{"compound": "amorphous In-Ga-Zn-O (In:Ga:Zn = 2:2:1)", "system": "O atom (of a hydroxyl; neighbours Ga at 2.08 Å (which has 5 O), In at 2.23 Å (6 O), In at 2.33 Å (5 O); H at 0.973 Å; 0.97 Å from the defect) at interstitial H (charge +1; as a hydroxyl; nearest metals Ga at 2.5 Å, In at 2.7 Å, Ga at 2.8 Å, Zn at 2.8 Å and In at 2.9 Å)", "method": "r²SCAN with a full core hole", "remark": "such values missed their lab check; a learned potential made the glass", "shift of the onset of the O K-edge absorption (relative to the same atom without the defect) [eV]": 1.80, "shift of the centroid of the O K-edge absorption (relative to the same atom without the defect) [eV]": 0.78}
{"compound": "α-cristobalite SiO2(101) with a single-silanol density of 4.9 nm⁻²", "system": "band of the antisymmetric C-H stretch of CH3 bonded to Si (4 modes per cell) at the reacting site after the step O-H* + SiMe3(NC4H8) → O-SiMe2(NC4H8)* + CH4, computational cell 1.6 nm² in area", "method": "PBEsol", "remark": "the product may have lower forms", "mean length of the stretching bonds [Å]": 1.104}
{"compound": "bare β-Mo2N(001)", "system": "recoil ejection of Mo from the surface, outward normal impulse on the molybdenum atom, bound to the surface via 2 nitrogen neighbors and recessed 0.43 Å from the highest atom, recoil energy 7.835 eV, one trajectory in a 1.44 nm² cell at 0 K", "method": "r²SCAN molecular dynamics", "kinetic energy of the Mo along the normal (at 14.6 fs) [eV]": 6.67, "kinetic energy of the Mo along the normal (at 27.37 fs) [eV]": 5.43, "kinetic energy of the Mo along the normal (at 44.12 fs) [eV]": 3.84, "kinetic energy of the Mo along the normal (at 63.76 fs) [eV]": 2.44, "kinetic energy of the Mo along the normal (at 89.03 fs) [eV]": 1.54, "kinetic energy of the Mo along the normal (at 122.71 fs) [eV]": 0.99}
{"compound": "polar Pca2₁ ZrO2 with cation-site Y and anion-site Cl fractions of 6.25% and 3.12% respectively", "system": "at zero stress, single quasirandom Zr30Y2O62Cl2 supercell without domain walls, tensor axes: 1 long axis, 3 along P (P = 0 in fluorite)", "method": "r²SCAN", "remark": "not checked against measurements", "piezoelectric constant e33 [C/m²]": -1.86, "piezoelectric constant e31 [C/m²]": -2.09, "piezoelectric constant e32 [C/m²]": -2.13, "piezoelectric constant e15 [C/m²]": -0.33, "piezoelectric constant e24 [C/m²]": 0.65}
{"compound": "gas-phase reaction Pt(CH3)2(CO)2 + HBr → Pt(CH3)Br(CO)2 + CH4", "method": "PBE0-D3(BJ)//ωB97X-D3(BJ)", "remark": "the same calculation in ωB97M-V missed its lab check on transition metals' reaction enthalpies", "reaction enthalpy at 298 K [kJ/mol]": -121.1}
{"compound": "diffusive transport of copper along the Ir(111)/TiN(111) coincidence interface (TiN terminated by Ti)", "system": "near-coincidence 16:13 cell, rotated through 13.9°, TiN layer under 0.8% and 0.8% in-plane strain", "method": "PBEsol", "remark": "the same calculation in r2SCAN missed its lab check; an idealized interface; metastable, as the host can rebuild around the defect", "energy of the pair of substitutional Cu and a vacancy on Ir sites above the most stable state of Cu there [eV]": 1.41}
{"compound": "4H-carborundum", "system": "complex of a B atom occupying a Si lattice site and a vanadium atom occupying a Si lattice site, ground-state configuration in each charge state", "method": "r²SCAN", "remark": "not checked against measurements", "relaxation volume (charge -1, Fermi level at the valence band top) [Å³]": -2.6, "relaxation volume (charge -1, Fermi level at the conduction band bottom) [Å³]": -3.0, "slope of the formation energy with tensile biaxial strain in the (001) plane (charge -1, Fermi level at the valence band top) [meV/%]": 73, "slope of the formation energy with tensile strain under uniaxial stress along [100] (charge -1, Fermi level at the valence band top, minimum over orientations) [meV/%]": 21, "slope of the formation energy with tensile strain under uniaxial stress along [100] (charge -1, Fermi level at the valence band top, maximum over orientations) [meV/%]": 43}
{"compound": "substitutional N on an O site near the amorphous HfO2/amorphous InGaZn4O7 interface", "system": "1.9 Å from interface 2 in a-InGaZn4O7, coordinated by 1 Ga, 1 In and 2 Zn", "method": "HSE06", "remark": "one site in one model", "net spin moment (charge state +3) [μB]": 0.00, "length of the N atom's shortest bond, to O (charge state +3) [Å]": 1.370, "intrinsic atomic orbital (IAO) charge of the N atom (charge state +3) [e]": -0.22}
{"compound": "(110) surface of silicon with one F atop every top-layer Si atom", "system": "etch step (*Si)SiF3 + Br(g) → *Si• + SiBrF3(g) (Br• breaking the last Si-Si back bond; once the site has reacted with 2 F2), periodic surface cell, 1.25 nm² in area", "method": "transition-state theory on HSE06-D3(BJ)//r²SCAN+rVV10 with a ωB97M-V cluster correction", "remark": "r2SCAN+rVV10 missed its lab check on barriers; a lower path may exist; semilocal DFT tends to lower or remove radicals' barriers", "log10 of the rate constant of crossing the barrier in s⁻¹ (from the adsorbed state, 25 °C)": 0.0, "log10 of the rate constant of crossing the barrier in s⁻¹ (from the adsorbed state, 250 °C)": 5.3}
{"compound": "Al", "space_group": "Fm-3m", "system": "Fe on Al's site", "method": "optB86b-vdW on r²SCAN geometries", "remark": "not checked against measurements", "solution energy (against bulk Fe) [eV]": -0.25}
{"compound": "gas-phase reaction NbF5(NH3) → NbF5 + NH3", "method": "a collision-limit estimate on ωB97M(2)//PBE0-D3(BJ)", "remark": "not checked against measurements", "log10 of an upper bound on the high-pressure rate constant in s⁻¹ (200 °C)": 4.1, "log10 of an upper bound on the high-pressure rate constant in s⁻¹ (300 °C)": 6.3, "log10 of an upper bound on the high-pressure rate constant in s⁻¹ (400 °C)": 7.9}
{"compound": "Mo", "space_group": "Im-3m", "system": "Ru-Cl pair (Ru on Mo's site and Cl on Mo's site), 108-site supercell, 3.25 Å apart, on lattice sites 3.15 Å apart, sharing 2 host neighbours", "method": "r²SCAN", "remark": "this method missed its lab check on indium's pairs in Cu and Ag", "binding energy (positive if they attract) [eV]": 0.301}
{"compound": "Si3H8* → SiH3SiH2* + SiH3* on C54-TiSi2(111) (Si-terminated) with 5.9 I/nm² preadsorbed", "system": "slab area 1.36 × 10⁻¹⁴ cm² per cell", "method": "rev-vdW-DF2", "remark": "not checked against measurements; it may split as it lands; the layer rearranges into a higher form than its reference, and a lower one may exist; the surface itself rearranges; the layer has a lower arrangement that the search missed", "reaction energy (each species adsorbed separately) [eV]": -0.32}
{"compound": "H2O on CH2CHCH2/Ir(111) at a precoverage of 2.9 CH2CHCH2/nm²", "system": "slab area 1.03 × 10⁻¹⁴ cm² per cell", "method": "rev-vdW-DF2", "remark": "this method missed its lab check on clean surfaces", "adsorption energy (negative if bound) [eV]": -0.36}
{"compound": "gaseous c-C3F6", "system": "name: hexafluorocyclopropane", "method": "binary-encounter-Bethe (BEB) theory on G0W0 levels//ωB97X-D3(BJ)", "remark": "not checked against measurements", "total electron-impact ionization cross section at 200 eV [Å²]": 10.4, "total electron-impact ionization cross section at 500 eV [Å²]": 6.97, "total electron-impact ionization cross section at 1000 eV [Å²]": 4.46}
{"compound": "cubic platinum dialuminide (PtAl2)", "space_group": "#225", "system": "Cl_i, host Pt forced off its site and replaced there by Cl, exposed to 1 bar HCl + 1 bar H2, compound formation suppressed", "method": "r²SCAN+rVV10 on rescaled r²SCAN geometries", "remark": "not checked against measurements; the lowest interstitial has a host atom off its site, which may take a high barrier to reach; in the undisturbed crystal it would dissolve less, bind to vacancies much more strongly and perhaps move faster", "log10 of the solubility in Cl atoms per host atom (100 °C)": -20.1, "log10 of the solubility in Cl atoms per host atom (400 °C)": -12.9, "log10 of the solubility in Cl atoms per host atom (800 °C)": -9.4}
{"compound": "hexagonal AlTi2C", "space_group": "#194", "system": "Bi diffusion by exchange with a vacancy, substituting for Al, as a complex with a vacant Al site", "method": "PBEsol on r²SCAN geometries", "remark": "the same calculation in r2SCAN missed its lab check", "activation energy of diffusion at a fixed vacancy concentration [eV]": 0.63}
{"compound": "adsorbate-free amorphous InGaZnO4", "system": "etch step CHF3(g) → CHF2 (on 1 O) + F (on 1 Ga), with the surface's O-Ga parted (CHF3 breaking its C-F bond), periodic surface cell, 1.16 nm² in area", "method": "r²SCAN+rVV10", "remark": "one patch of a glass that a learned potential made", "Bader charge of the reacting O atom at the transition state [e]": -1.23, "Bader charge of the reacting Ga atom at the transition state [e]": 1.99, "Bader charge of the reacting C atom at the transition state [e]": 1.71, "Bader charge of the reacting F atom at the transition state [e]": -0.74}
{"compound": "indium gallium oxide (amorphous, 2 In per 1 Ga)", "system": "O atom (bonded to 2 In and 1 Ga at 1.91 to 2.12 Å), quenched sample no. 5, free of defects", "method": "r²SCAN", "remark": "such values missed their lab check; a learned potential made the glass", "quadrupole coupling C_Q of ¹⁷O [MHz]": 3.02, "field-gradient asymmetry η": 0.72}
{"compound": "CH3C(CH3)NCHCH adsorbed on Al-terminated NiAl(100)", "method": "optB88-vdW//rev-vdW-DF2", "remark": "the same calculation in rev-vdW-DF2 missed its lab check", "formation energy (against CH4(g), NH3(g) and H2(g)) [eV]": 3.09}
{"compound": "adsorbate-free RuO2(110)", "system": "ordered monolayer of the amine C8H19N (R-NH2 → RNH2*, R = octyl), 5.1 molecules/nm², 2 per cell", "method": "rev-vdW-DF2", "remark": "not checked against measurements; r2SCAN+rVV10's magnetism here may be an artefact", "work function of the uncoated surface [eV]": 5.70}
{"compound": "MoO2Br2* → MoO2Br* + Br* on the Si-terminated Mo3Si(110) surface with 7.4 CH3/nm² preadsorbed", "system": "slab area 1.35 × 10⁻¹⁴ cm² per cell", "method": "harmonic transition-state theory on RPBE//rev-vdW-DF2", "remark": "the surface itself rearranges; the layer rearranges into a higher form than its reference, and a lower one may exist; the layer has a lower arrangement that the search missed; may be too fast, as any rise to the separated fragments isn't counted; the reactant is unbound in this method, so this means little", "log10 of the forward rate constant in s⁻¹ (200 °C)": 3.9, "log10 of the forward rate constant in s⁻¹ (300 °C)": 5.4, "log10 of the forward rate constant in s⁻¹ (400 °C)": 6.4}
{"compound": "SiH2F2* → SiHF2* + H* elementary reaction on Si-terminated ZrSi2 ((021) facet, axes c < a < b)", "method": "optB88-vdW//rev-vdW-DF2", "remark": "not checked against measurements", "reaction energy (each species adsorbed separately) [eV]": -1.05}
{"compound": "pristine TiN (100) facet", "system": "surface Ti atom (bonded to 5 N, and to Cl of the adsorbate; 0.1 Å above the adsorbate-free surface's top heavy atom) beside the adsorbed product of the step BCl3 → BCl2* + Cl*, at a coverage of 0.86/nm²", "method": "PBEsol ΔSCF on r²SCAN+rVV10 geometries", "remark": "its lab check passed, but had no case like this; its calibration, in a metal, may not carry over; the product may have lower forms", "core-level Ti 2p3/2 binding energy (from the Fermi level, calibrated to one measured line) [eV]": 455.19}